Computed values

1. WZ indium phosphide: PBE+D3(BJ) shear modulus (Hill average) 31.00 GPa, Young's modulus (Hill average) 80.09 GPa, elastic constant C11 108.8 GPa, elastic constant C12 47.02 GPa, elastic constant C13 34.38 GPa [measured: InP (F-43m): shear modulus 34 GPa, Young's modulus 86 GPa]